Relaxed structures from a DFT study of F on O's site next to La on Hf's site in HfSiO4 (I41/amd)

They can include metastable forms, forms that only their symmetry keeps from distorting, and reference structures, such as a clean host or a free molecule. Many lattices were held, and may come from another functional. Learned potentials proposed many of the starting structures, and made any amorphous part.

A supercell with the defect (1 F, 15 Hf, 1 La, 63 O and 16 Si atoms), relaxed in r2SCAN:
96
Lattice="-6.5812 -6.5812 -5.9708 -6.5812 6.5812 5.9708 -6.5812 6.5812 -5.9708" pbc="T T T"
O -13.162 0.429 -10.783
Si -13.162 1.617 -9.686
O -14.376 1.623 -8.62
O -11.948 1.623 -8.62
Hf -9.885 1.639 -8.222
O -9.861 -2.86 -7.786
O -9.865 -0.439 -7.813
O -16.468 3.719 -7.802
O -9.856 3.719 -7.802
O -13.163 3.706 -7.122
Si -9.853 -1.638 -6.719
Hf -13.162 1.628 -6.715
Si -16.464 4.927 -6.717
Si -9.861 4.928 -6.718
O -8.832 1.603 -6.339
O -11.182 1.653 -6.259
O -8.612 -1.598 -5.663
O -11.063 -1.645 -5.638
O -17.672 4.934 -5.631
O -15.244 4.926 -5.649
O -11.081 4.926 -5.65
O -8.653 4.936 -5.631
Hf -13.162 4.921 -5.273
Si -9.961 1.639 -5.205
Hf -6.581 4.955 -5.201
Hf -6.581 -1.706 -5.111
O -13.162 6.984 -4.862
O -6.58 -3.738 -4.775
O -13.161 0.418 -4.783
O -13.162 2.871 -4.794
O -6.58 0.342 -4.675
O -6.58 2.932 -4.618
O -16.496 7.002 -4.164
O -9.829 7.002 -4.163
O -9.907 0.428 -4.124
O -9.874 2.857 -4.135
Si -13.162 8.216 -3.807
Hf -9.884 -1.645 -3.726
Si -13.162 1.649 -3.731
Si -6.581 1.622 -3.675
Hf -16.478 4.935 -3.738
Hf -9.846 4.935 -3.738
O -7.801 -1.705 -3.294
O -5.361 -1.704 -3.293
O -14.39 4.886 -3.336
O -11.934 4.885 -3.336
O -7.8 4.981 -3.3
O -5.361 4.981 -3.3
O -14.449 8.212 -2.837
O -11.875 8.212 -2.837
O -14.378 1.689 -2.658
O -11.946 1.69 -2.658
O -7.805 1.613 -2.611
O -5.357 1.614 -2.611
Si -13.162 4.721 -2.342
Hf -9.858 8.22 -2.251
Si -6.581 -1.671 -2.225
Hf -9.876 1.645 -2.224
Hf -3.285 1.645 -2.224
Si -6.581 4.938 -2.236
O -9.886 -0.438 -1.82
O -3.276 -0.438 -1.82
O -9.881 3.721 -1.815
O -9.878 6.142 -1.842
F -13.16 5.999 -1.311
O -6.581 -0.449 -1.176
O -6.581 3.715 -1.18
O -13.162 3.698 -1.128
O -6.581 6.135 -1.14
O -13.164 10.516 -1.121
Hf -6.581 1.638 -0.751
La -13.162 8.309 -0.751
Hf -13.162 1.647 -0.734
Si -9.89 4.942 -0.748
O -10.911 8.184 -0.368
O -8.663 1.642 -0.319
O -4.498 1.641 -0.319
O -11.091 1.653 -0.336
O -2.07 1.653 -0.336
O -8.561 8.232 -0.287
O -8.68 4.936 0.333
O -11.131 4.982 0.309
Si -9.883 1.647 0.748
Si -3.279 1.647 0.748
Hf -6.581 4.934 0.728
Si -9.782 8.219 0.766
O -6.581 2.863 1.106
O -9.926 2.876 1.804
O -3.237 2.876 1.804
O -9.837 7.009 1.847
O -9.868 9.438 1.836
Hf -9.859 4.936 2.244
O -7.793 4.958 2.633
O -5.369 4.956 2.634
Si -6.581 5.052 3.705
O -6.58 6.273 4.753

A supercell with the defect (1 F, 15 Hf, 1 La, 63 O and 16 Si atoms), relaxed in HSE06:
96
Lattice="-6.5812 -6.5812 -5.9708 -6.5812 6.5812 5.9708 -6.5812 6.5812 -5.9708" pbc="T T T"
O -13.162 0.43 -10.784
Si -13.162 1.616 -9.685
O -14.374 1.622 -8.618
O -11.95 1.622 -8.618
Hf -9.883 1.638 -8.222
O -9.861 -2.858 -7.788
O -9.862 -0.443 -7.814
O -16.469 3.722 -7.804
O -9.854 3.721 -7.804
O -13.162 3.709 -7.119
Si -9.851 -1.64 -6.718
Hf -13.162 1.628 -6.714
Si -16.464 4.927 -6.718
Si -9.859 4.927 -6.718
O -11.18 1.649 -6.259
O -8.833 1.606 -6.34
O -8.614 -1.602 -5.658
O -11.059 -1.645 -5.636
O -17.669 4.934 -5.629
O -15.247 4.926 -5.649
O -11.077 4.925 -5.649
O -8.655 4.934 -5.628
Hf -13.162 4.921 -5.274
Si -9.961 1.638 -5.205
Hf -6.581 4.954 -5.199
Hf -6.581 -1.708 -5.102
O -13.162 6.987 -4.863
O -6.581 -3.74 -4.776
O -13.162 0.419 -4.784
O -13.162 2.867 -4.797
O -6.582 0.346 -4.68
O -6.581 2.928 -4.622
O -16.492 7.005 -4.161
O -9.832 7.005 -4.162
O -9.904 0.43 -4.122
O -9.874 2.854 -4.133
Si -13.162 8.216 -3.806
Hf -9.887 -1.645 -3.726
Si -13.162 1.648 -3.732
Si -6.581 1.621 -3.676
Hf -16.478 4.934 -3.739
Hf -9.846 4.934 -3.739
O -7.797 -1.702 -3.294
O -5.364 -1.702 -3.294
O -14.388 4.88 -3.342
O -11.937 4.881 -3.342
O -7.798 4.979 -3.301
O -5.364 4.979 -3.301
O -14.444 8.215 -2.831
O -11.879 8.216 -2.832
O -14.375 1.689 -2.657
O -11.949 1.688 -2.657
O -7.802 1.614 -2.609
O -5.36 1.613 -2.609
Si -13.163 4.721 -2.346
Hf -9.86 8.22 -2.252
Si -6.581 -1.67 -2.223
Hf -9.876 1.645 -2.224
Hf -3.286 1.645 -2.224
Si -6.581 4.938 -2.235
O -9.888 -0.441 -1.823
O -3.274 -0.441 -1.822
O -9.882 3.724 -1.817
O -9.881 6.139 -1.844
F -13.164 6.006 -1.33
O -6.581 -0.451 -1.171
O -6.581 3.718 -1.177
O -13.162 3.703 -1.128
O -6.581 6.132 -1.138
O -13.161 10.52 -1.118
Hf -6.581 1.639 -0.751
La -13.162 8.313 -0.751
Hf -13.162 1.647 -0.736
Si -9.892 4.942 -0.747
O -10.91 8.187 -0.37
O -8.667 1.641 -0.322
O -4.495 1.642 -0.322
O -11.089 1.653 -0.337
O -2.073 1.653 -0.338
O -8.562 8.232 -0.288
O -8.684 4.936 0.335
O -11.13 4.981 0.312
Si -9.882 1.647 0.748
Si -3.279 1.647 0.748
Hf -6.581 4.934 0.728
Si -9.782 8.22 0.765
O -6.581 2.861 1.103
O -9.922 2.873 1.807
O -3.24 2.873 1.807
O -9.838 7.012 1.848
O -9.869 9.436 1.837
Hf -9.856 4.936 2.245
O -7.79 4.958 2.632
O -5.371 4.958 2.632
Si -6.58 5.053 3.706
O -6.58 6.275 4.752

A supercell with the defect (1 F, 15 Hf, 1 La, 63 O and 16 Si atoms), relaxed in PBEsol:
96
Lattice="-6.5812 -6.5812 -5.9708 -6.5812 6.5812 5.9708 -6.5812 6.5812 -5.9708" pbc="T T T"
O -13.162 0.428 -10.793
Si -13.162 1.616 -9.685
O -14.378 1.622 -8.611
O -11.946 1.622 -8.611
Hf -9.884 1.639 -8.221
O -9.861 -2.862 -7.796
O -9.865 -0.438 -7.821
O -16.468 3.716 -7.811
O -9.855 3.716 -7.811
O -13.162 3.704 -7.113
Si -9.854 -1.639 -6.718
Hf -13.162 1.629 -6.716
Si -16.464 4.927 -6.718
Si -9.86 4.927 -6.718
O -8.821 1.597 -6.347
O -11.178 1.655 -6.271
O -8.612 -1.6 -5.65
O -11.067 -1.646 -5.629
O -17.674 4.935 -5.623
O -15.242 4.926 -5.64
O -11.082 4.925 -5.64
O -8.65 4.935 -5.622
Hf -13.162 4.923 -5.271
Si -9.957 1.638 -5.205
Hf -6.581 4.955 -5.203
Hf -6.581 -1.703 -5.113
O -13.162 6.983 -4.868
O -6.581 -3.734 -4.783
O -13.162 0.417 -4.794
O -13.162 2.873 -4.805
O -6.582 0.341 -4.689
O -6.581 2.936 -4.631
O -16.494 6.999 -4.154
O -9.83 6.999 -4.155
O -9.906 0.426 -4.115
O -9.87 2.859 -4.126
Si -13.162 8.217 -3.804
Hf -9.883 -1.646 -3.727
Si -13.162 1.649 -3.731
Si -6.581 1.623 -3.68
Hf -16.479 4.934 -3.738
Hf -9.846 4.934 -3.738
O -7.804 -1.702 -3.301
O -5.358 -1.702 -3.301
O -14.393 4.888 -3.346
O -11.931 4.888 -3.346
O -7.803 4.982 -3.309
O -5.359 4.982 -3.309
O -14.452 8.214 -2.825
O -11.872 8.215 -2.825
O -7.807 1.614 -2.605
O -5.355 1.614 -2.606
O -14.38 1.691 -2.647
O -11.945 1.691 -2.647
Si -13.162 4.719 -2.342
Hf -9.858 8.22 -2.251
Si -6.581 -1.669 -2.225
Hf -9.876 1.645 -2.224
Hf -3.286 1.645 -2.225
Si -6.581 4.938 -2.236
O -9.878 6.144 -1.851
O -9.887 -0.436 -1.83
O -3.275 -0.436 -1.83
O -9.882 3.719 -1.825
F -13.163 6.008 -1.306
O -6.581 -0.444 -1.165
O -6.581 3.712 -1.171
O -13.163 3.701 -1.112
O -6.581 6.138 -1.132
O -13.162 10.507 -1.113
Hf -6.581 1.639 -0.752
La -13.162 8.31 -0.753
Hf -13.162 1.648 -0.732
Si -9.89 4.942 -0.748
O -10.922 8.179 -0.377
O -8.66 1.641 -0.329
O -4.502 1.642 -0.329
O -11.093 1.654 -0.345
O -2.069 1.653 -0.345
O -8.565 8.237 -0.301
O -8.676 4.935 0.342
O -11.131 4.982 0.32
Si -9.881 1.646 0.749
Si -3.281 1.647 0.748
Hf -6.581 4.934 0.728
Si -9.786 8.22 0.765
O -6.581 2.866 1.098
O -9.924 2.877 1.815
O -3.237 2.877 1.814
O -9.874 9.44 1.844
O -9.837 7.007 1.855
Hf -9.86 4.935 2.244
O -7.795 4.956 2.624
O -5.366 4.955 2.625
Si -6.581 5.049 3.705
O -6.58 6.271 4.766

A supercell with the defect (1 F, 15 Hf, 1 La, 63 O and 16 Si atoms), relaxed in RPBE:
96
Lattice="-6.5812 -6.5812 -5.9708 -6.5812 6.5812 5.9708 -6.5812 6.5812 -5.9708" pbc="T T T"
O -13.162 0.425 -10.785
Si -13.162 1.616 -9.685
O -14.381 1.62 -8.619
O -11.942 1.621 -8.619
Hf -9.882 1.637 -8.219
O -9.861 -2.866 -7.785
O -9.866 -0.435 -7.813
O -16.473 3.711 -7.8
O -9.85 3.711 -7.8
O -13.162 3.7 -7.124
Si -9.853 -1.639 -6.718
Hf -13.162 1.628 -6.716
Si -16.464 4.926 -6.718
Si -9.859 4.926 -6.717
O -8.813 1.585 -6.335
O -11.177 1.659 -6.262
O -8.608 -1.593 -5.661
O -15.239 4.925 -5.65
O -11.085 4.924 -5.65
O -11.07 -1.647 -5.64
O -17.678 4.935 -5.633
O -8.646 4.934 -5.632
Hf -13.162 4.923 -5.272
Si -9.954 1.636 -5.205
Hf -6.581 4.954 -5.203
Hf -6.581 -1.701 -5.113
O -13.162 6.978 -4.856
O -6.581 -3.732 -4.773
O -13.162 0.413 -4.781
O -13.162 2.876 -4.796
O -6.581 0.341 -4.687
O -6.581 2.937 -4.623
O -16.493 6.995 -4.164
O -9.831 6.995 -4.165
O -9.911 0.422 -4.123
O -9.862 2.862 -4.137
Si -13.162 8.218 -3.802
Hf -9.884 -1.646 -3.727
Si -6.581 1.621 -3.682
Si -13.162 1.65 -3.731
Hf -16.479 4.934 -3.739
Hf -9.845 4.934 -3.739
O -7.808 -1.701 -3.291
O -5.354 -1.701 -3.291
O -14.397 4.887 -3.337
O -11.927 4.888 -3.336
O -7.806 4.984 -3.299
O -5.356 4.984 -3.299
O -14.452 8.216 -2.83
O -11.871 8.217 -2.83
O -14.383 1.696 -2.657
O -11.941 1.697 -2.657
O -7.811 1.61 -2.616
O -5.352 1.61 -2.617
Si -13.162 4.721 -2.343
Si -6.581 -1.669 -2.225
Hf -9.875 1.644 -2.224
Hf -3.287 1.644 -2.224
Si -6.581 4.938 -2.236
Hf -9.86 8.219 -2.249
O -9.887 -0.433 -1.819
O -3.275 -0.433 -1.819
O -9.882 3.715 -1.814
O -9.877 6.146 -1.843
F -13.164 6.02 -1.324
O -6.58 -0.441 -1.174
O -6.581 3.707 -1.183
O -13.162 3.703 -1.118
O -6.581 6.14 -1.14
O -13.162 10.503 -1.123
Hf -6.581 1.638 -0.752
La -13.162 8.314 -0.752
Hf -13.162 1.649 -0.732
Si -9.89 4.943 -0.748
O -10.93 8.167 -0.365
O -8.656 1.641 -0.318
O -4.506 1.642 -0.319
O -11.096 1.652 -0.335
O -2.066 1.652 -0.336
O -8.565 8.241 -0.291
O -8.673 4.935 0.331
O -11.135 4.989 0.309
Si -9.881 1.647 0.749
Si -3.281 1.647 0.748
Hf -6.581 4.933 0.728
Si -9.789 8.218 0.765
O -6.581 2.869 1.108
O -9.928 2.881 1.804
O -3.233 2.881 1.804
O -9.833 7.003 1.847
O -9.882 9.443 1.833
Hf -9.859 4.935 2.244
O -5.363 4.95 2.634
O -7.798 4.951 2.633
Si -6.581 5.047 3.704
O -6.58 6.274 4.753
